According to DFT-HSE06, a 2D slab of ordered WTe0.25S1.75 (remark: doubtful: the step to a band edge, which was taken from another method's bands, may not hold here) has a computed band gap Eg of 0.4 eV. According to DFT-PBEsol, CO4Si in C2221 has a K0 of 53 GPa.